| formula | symmetry | method | result |
|---|---|---|---|
| SiS2-type BeBr2 | - | r²SCAN+rVV10 | mean net atomic charge of Be from Bader analysis 1.69 e; mean net atomic charge of Br from Bader analysis -0.84 e |
| Bi2SbSr | P4/mmm, No. 123 | r²SCAN+rVV10 | magnitude of the Bi quadrupole coupling constant 513 MHz; highest-frequency Bi NQR line 85.4 MHz; principal EFG component V_zz at the Sb site 30.7 ×10²¹ V/m²; asymmetry parameter of the electric field gradient at Sb 0.00; magnitude of the Sb quadrupole coupling constant 403 MHz; highest-frequency Sb NQR line 121 MHz |